{"formula": "AuP4Sn5", "sg": "I4/mmm", "xc": "r2SCAN meta-GGA", "density of states within about 0.2 eV of the Fermi energy [states/eV per atom]": 0.380}
{"formula": "ordered Cd0.6Hg0.4S(100)", "sg": "Imm2", "case": "8.3 Å slab", "xc": "GGA-PBEsol", "surface energy [J m⁻²]": 0.34}
{"formula": "V2P", "sg": "Pnma", "xc": "r2SCAN meta-GGA", "unit-cell parameter a [Å]": 6.134, "b [Å]": 3.261, "cell length c [Å]": 7.524}
{"formula": "alpha-La2O9W2", "case": "Ba_W defect (5-fold site), substituted fraction x = 1/4", "xc": "v2-sregTM", "net spin magnetisation per cell [Bohr magnetons]": 4, "largest atomic spin magnetic moment [Bohr magnetons]": 0.660}
{"formula": "InS6Ti3(11-20)", "sg": "R-3", "case": "8.7 Å slab", "xc": "r2SCAN+D3(BJ)-ATM", "work function Φ [eV]": 5.02}
{"formula": "AlF6K2", "case": "(10-10) thin film, film thickness ~10 Å, plane indexed on the ordered lattice, Cs replacing the outermost K atoms", "xc": "TM", "work function Φ [eV]": 6.47}
{"formula": "Ag2Ga9Mg3(100)", "sg": "C2/m", "case": "12.0 Å slab", "xc": "GGA-PBEsol", "work function Φ [eV]": 4.00}
{"formula": "Cu6GeZn5(001)", "sg": "P2/m", "case": "19.1 Å slab", "xc": "HSE06 hybrid DFT", "work function Φ [eV]": 4.66}
{"formula": "ordered Sr0.5Ca1.5Zn(110)", "sg": "P4mm", "case": "10.5 Å slab", "xc": "r2SCAN meta-GGA", "remark": "doubtful", "density of states within about 0.2 eV of the Fermi energy [states/eV per atom]": 0.954}
{"formula": "Fe3PdPtNi2", "sg": "P-1", "xc": "EAM (force field)", "B0 [GPa]": 162}
{"formula": "Fe5Si4W(110)", "sg": "P4/mmm", "case": "5.8 Å slab", "xc": "GGA-PBEsol", "density of states within about 0.2 eV of the Fermi energy [states/eV per atom]": 0.947}
{"formula": "Ag3Au4Bi", "sg": "Pmma", "case": "Au_Ag^0 defect (site 3 of 3), 32-atom supercell, referenced to the pure elements", "xc": "r2SCAN+SOC", "remark": "doubtful: it includes the strain energy of another functional's geometry", "ΔEf [eV]": -0.05}